First-principles data

With r2SCAN meta-GGA, we obtain for Ti<sub>4</sub>C<sub>2</sub>SSe in #187 a room-temperature resistivity of 20.2 micro-ohm cm.
Calculations on CaLuZn in #107 (keeping the CaLaZn lattice) with DFT (PBEsol) yield a room-temperature resistivity of 40.8 micro-ohm cm.